Relaxed structures from a DFT study of these cases:
- bis(ethylcyclopentadienyl)ruthenium adsorbed on a full inhibitor layer of (dimethylamino)trimethylsilane (bound by SiMe3(NMe2) + H* → SiC3H9* + C2H7N; 3.3 per nm²) on Si0.5Ge0.5(100), with OH on each dimer's Si and H on its Ge, on alternate sides of the row
- the reaction Ge-H* + Ru(EtCp)2 → Ge-Ru(EtCp)* + EtCpH (Ru(EtCp)2 = bis(ethylcyclopentadienyl)ruthenium) at a full inhibitor layer of (dimethylamino)trimethylsilane (bound by SiMe3(NMe2) + H* → SiC3H9* + C2H7N; 3.3 per nm²) on Si0.5Ge0.5(100), with OH on each dimer's Si and H on its Ge, on alternate sides of the row
- the reaction O-[C3H9Si]* + Ru(EtCp)2 → O-Ru(EtCp)* + [C3H9Si]EtCp (Ru(EtCp)2 = bis(ethylcyclopentadienyl)ruthenium) at a full inhibitor layer of (dimethylamino)trimethylsilane (bound by SiMe3(NMe2) + H* → SiC3H9* + C2H7N; 3.3 per nm²) on Si0.5Ge0.5(100), with OH on each dimer's Si and H on its Ge, on alternate sides of the row
- bis(ethylcyclopentadienyl)ruthenium adsorbed on a full inhibitor layer of (dimethylamino)trimethylsilane (bound by SiMe3(NMe2) + H* → SiC3H9* + C2H7N; 3.3 per nm²), less one molecule per cell, on Si0.5Ge0.5(100), with OH on each dimer's Si and H on its Ge, on alternate sides of the row
- the reaction O-H* + Ru(EtCp)2 → O-Ru(EtCp)* + EtCpH (Ru(EtCp)2 = bis(ethylcyclopentadienyl)ruthenium) at a full inhibitor layer of (dimethylamino)trimethylsilane (bound by SiMe3(NMe2) + H* → SiC3H9* + C2H7N; 3.3 per nm²), less one molecule per cell, on Si0.5Ge0.5(100), with OH on each dimer's Si and H on its Ge, on alternate sides of the row
- the reaction Ge-H* + Ru(EtCp)2 → Ge-Ru(EtCp)* + EtCpH (Ru(EtCp)2 = bis(ethylcyclopentadienyl)ruthenium) at a full inhibitor layer of (dimethylamino)trimethylsilane (bound by SiMe3(NMe2) + H* → SiC3H9* + C2H7N; 3.3 per nm²), less one molecule per cell, on Si0.5Ge0.5(100), with OH on each dimer's Si and H on its Ge, on alternate sides of the row
- the reaction O-[C3H9Si]* + Ru(EtCp)2 → O-Ru(EtCp)* + [C3H9Si]EtCp (Ru(EtCp)2 = bis(ethylcyclopentadienyl)ruthenium) at a full inhibitor layer of (dimethylamino)trimethylsilane (bound by SiMe3(NMe2) + H* → SiC3H9* + C2H7N; 3.3 per nm²), less one molecule per cell, on Si0.5Ge0.5(100), with OH on each dimer's Si and H on its Ge, on alternate sides of the row

They can include metastable forms and reference structures, such as a clean host or a free molecule. Learned potentials proposed many of the starting structures, and made any amorphous part.

A slab (C23Ge28H66O4RuSi31), relaxed in r2SCAN+rVV10 with the first 32 atoms held:
153
Lattice="11.0667 0 0 0 11.0667 0 0 0 32.5" pbc="T T F"
H 3.598 0.842 6.015
H 9.121 0.841 6.005
H 4.704 1.916 6.021
H 10.257 1.954 6.036
H 0.807 3.582 6.037
H 6.372 3.599 6.016
H 1.93 4.685 6.029
H 7.483 4.721 6.046
H 9.133 6.326 6.044
H 3.584 6.371 6
H 4.724 7.489 6.036
H 10.237 7.505 6.044
H 0.831 9.102 6.049
H 6.342 9.119 6.042
H 1.928 10.234 6.016
H 7.467 10.225 6.018
Ge 2.767 0 6.959
Ge 8.3 0 6.959
Si 0 2.767 6.959
Ge 5.533 2.767 6.959
Ge 2.767 5.533 6.959
Si 8.3 5.533 6.959
Si 0 8.3 6.959
Si 5.533 8.3 6.959
Si 1.383 1.383 8.343
Ge 6.917 1.383 8.343
Si 4.15 4.15 8.343
Ge 9.683 4.15 8.343
Si 1.383 6.917 8.343
Si 6.917 6.917 8.343
Ge 4.15 9.683 8.343
Ge 9.683 9.683 8.343
Si 5.527 0.002 9.716
Si 2.717 2.812 9.671
Si 0.064 5.5 9.697
Ge 5.539 5.528 9.718
Si 8.253 8.307 9.673
Ge 0.006 0.039 9.76
Ge 8.34 2.733 9.798
Ge 2.756 8.281 9.755
Ge 9.67 6.897 10.942
Ge 4.089 1.402 11.006
Si 1.376 4.119 11.149
Si 6.922 4.149 11.066
Si 1.409 9.721 11.08
Ge 6.896 9.679 11.132
Si 9.745 1.392 11.237
Ge 4.161 6.895 11.223
Si 8.305 5.537 12.312
Ge 11.055 8.302 12.33
Si 2.735 0.047 12.424
Ge 5.481 2.808 12.399
Si 0.084 2.734 12.614
Ge 2.755 5.452 12.645
Si 5.535 8.319 12.594
Ge 8.335 11.048 12.592
Ge 9.658 4.219 13.806
Si 7.012 6.864 13.755
Si 4.078 9.768 13.814
Ge 6.805 1.411 13.881
Ge 1.278 6.951 13.895
Si 9.777 9.589 13.857
Si 1.507 1.352 14.003
Ge 4.189 4.049 14.089
Si 4.907 0.526 15.033
Ge 7.752 3.329 15.034
Si 6.126 5.123 15.046
Ge 2.213 8.883 15.04
Si 10.546 5.988 15.133
Ge 8.832 7.737 15.055
Si 0.457 10.586 15.086
H 8.461 0.077 15.579
Ge 3.274 2.23 15.562
H 5.127 8.426 16.021
H 2.968 6.234 16.283
H 8.038 3.065 16.516
H 8.402 8.065 16.497
H 2.579 8.539 16.49
O 6.075 5.622 16.627
O 5.148 0.173 16.691
O 10.915 5.482 16.652
O 0.025 10.838 16.658
C 8.276 11.063 16.652
H 7.919 10.05 16.837
H 7.466 0.686 16.868
H 5.331 10.325 16.949
H 10.321 2.719 16.977
C 5.265 8.284 17.096
H 3.311 4.786 17.214
C 3.337 5.878 17.248
H 6.274 8.599 17.374
H 2.634 10.452 17.438
Si 9.848 0.34 17.579
Si 5.056 6.5 17.575
H 4.521 8.88 17.632
H 5.915 3.853 17.665
H 1.462 1.653 17.837
H 10.783 8.364 17.781
C 10.04 2.17 17.88
H 2.632 6.211 18.008
Ru 4.143 1.503 18.112
H 8.343 6.468 18.125
H 9.092 2.588 18.226
Si 10.754 5.926 18.236
H 1.324 7.801 18.181
H 7.103 1.608 18.407
C 5.562 3.185 18.431
C 0.269 7.681 18.43
C 2.679 10.983 18.382
C 2.039 1.162 18.603
H 10.779 2.389 18.644
H 8.571 4.79 18.595
H 1.316 4.097 18.695
C 8.963 5.801 18.729
C 6.208 2.009 18.853
H 9.258 9.565 19.136
C 4.359 3.315 19.216
H 3.658 4.132 19.205
H 7.018 10.316 19.185
C 9.793 10.513 19.221
C 0.732 4.789 19.304
C 5.547 6.418 19.375
H 0.134 8.022 19.459
H 5.445 9.601 19.533
H 6.402 7.072 19.555
H 10.791 10.294 19.604
H 5.808 5.422 19.727
C 2.713 10.269 19.664
H 8.832 6.075 19.78
H 3.164 9.293 19.801
C 5.477 1.388 19.915
H 1.429 5.366 19.918
H 9.267 0.059 19.96
H 0.454 1.129 20.046
C 1.549 1.185 20.038
H 0.108 4.2 19.98
H 4.718 6.786 19.99
C 6.319 10.066 19.985
C 4.348 2.219 20.137
H 1.773 2.093 20.606
H 6.804 9.333 20.633
C 2.108 10.983 20.633
C 5.903 0.238 20.766
H 3.622 2.045 20.912
H 6.736 0.573 21.398
H 5.084 11.054 21.446
H 1.957 8.485 21.886
C 1.952 10.642 22.075
H 3.541 9.173 22.238
H 0.89 10.724 22.344
C 2.473 9.263 22.452
H 2.453 0.34 22.687
H 2.327 9.063 23.514

A slab (C16Ge28H56O4RuSi31), relaxed in r2SCAN+rVV10 with the first 32 atoms held:
136
Lattice="11.0667 0 0 0 11.0667 0 0 0 32.5" pbc="T T F"
H 3.598 0.842 6.015
H 9.121 0.841 6.005
H 4.704 1.916 6.021
H 10.257 1.954 6.036
H 0.807 3.582 6.037
H 6.372 3.599 6.017
H 1.93 4.685 6.029
H 7.483 4.721 6.046
H 9.133 6.326 6.044
H 3.584 6.371 6
H 4.724 7.489 6.036
H 10.237 7.505 6.044
H 0.831 9.102 6.049
H 6.342 9.119 6.042
H 1.928 10.234 6.017
H 7.467 10.225 6.018
Ge 2.767 0 6.959
Ge 8.3 0 6.959
Si 0 2.767 6.959
Ge 5.533 2.767 6.959
Ge 2.767 5.533 6.959
Si 8.3 5.533 6.959
Si 0 8.3 6.959
Si 5.533 8.3 6.959
Si 1.383 1.383 8.343
Ge 6.917 1.383 8.343
Si 4.15 4.15 8.343
Ge 9.683 4.15 8.343
Si 1.383 6.917 8.343
Si 6.917 6.917 8.343
Ge 4.15 9.683 8.343
Ge 9.683 9.683 8.343
Si 2.718 2.814 9.676
Si 0.052 5.509 9.706
Ge 5.541 5.525 9.715
Ge 2.756 8.274 9.747
Si 8.258 8.302 9.68
Si 5.535 11.058 9.717
Ge 0.003 0.043 9.755
Ge 8.34 2.738 9.792
Ge 4.103 1.4 10.998
Ge 9.659 6.896 10.981
Si 6.938 4.162 11.065
Si 1.398 9.707 11.059
Ge 6.9 9.665 11.144
Si 9.746 1.408 11.227
Si 1.368 4.129 11.15
Ge 4.157 6.886 11.214
Si 2.737 0.021 12.376
Ge 5.51 2.808 12.38
Si 8.288 5.538 12.369
Ge 11.051 8.317 12.351
Si 0.064 2.761 12.616
Ge 2.741 5.464 12.648
Si 5.54 8.28 12.595
Ge 8.353 11.056 12.579
Si 6.966 6.829 13.835
Si 4.088 9.744 13.761
Si 1.488 1.323 13.923
Ge 6.863 1.431 13.869
Ge 9.66 4.248 13.876
Ge 1.28 6.978 13.927
Si 9.766 9.619 13.874
Ge 4.193 4.031 14.044
Si 4.934 0.524 14.9
Ge 2.25 8.917 15.048
Ge 7.766 3.319 15.114
Si 6.078 5.058 15.146
Ge 8.782 7.795 15.07
Si 0.486 10.576 15.072
Si 10.527 6.072 15.188
Ge 3.231 2.188 15.417
H 3.069 6.29 15.94
H 5.35 8.426 16.136
H 10.576 2.644 16.228
H 8.226 0.338 16.306
H 8.352 8.188 16.495
H 2.603 8.691 16.527
O 5.187 0.186 16.575
H 8.085 2.996 16.583
O 5.894 5.447 16.745
O 10.883 5.691 16.746
O 0.14 10.77 16.673
H 5.965 10.769 16.88
C 3.161 6.026 16.997
H 2.957 4.955 17.06
C 5.344 8.213 17.209
C 10.745 2.405 17.282
C 8.485 0.251 17.366
H 0.746 2.557 17.471
H 2.374 6.566 17.523
Si 4.874 6.447 17.578
H 6.349 8.408 17.599
Si 10.293 0.648 17.661
H 4.644 8.909 17.678
H 8.283 10.29 17.686
Ru 4.085 1.499 17.781
H 7.833 0.93 17.924
H 10.176 3.127 17.868
H 8.081 6.161 17.992
H 10.095 8.537 18.008
H 0.745 8.245 18.226
Si 10.541 6.107 18.308
H 8.578 4.598 18.615
C 10.818 7.931 18.557
C 8.768 5.672 18.687
H 5.831 3.447 18.808
H 3.183 4.043 18.76
C 5.024 2.793 19.108
C 3.619 3.108 19.064
H 0.753 4.146 19.174
C 10.689 0.239 19.442
C 5.08 6.255 19.421
H 1.832 1.855 19.539
C 2.905 1.951 19.478
C 0.61 5.185 19.469
H 1.594 5.655 19.534
C 5.164 1.464 19.639
H 10.73 8.177 19.619
H 2.906 10.104 19.613
H 0.661 10.989 19.551
H 8.508 5.989 19.701
H 6.057 6.627 19.739
C 3.86 0.926 19.838
H 6.095 0.942 19.801
H 4.959 5.245 19.804
H 10.059 10.498 19.819
H 4.322 6.88 19.903
H 5.364 9.597 19.877
H 10.531 1.111 20.083
C 3.514 10.632 20.358
H 0.181 5.189 20.475
C 4.725 9.793 20.74
H 4.417 8.832 21.149
H 2.865 10.759 21.232
H 5.327 10.3 21.497
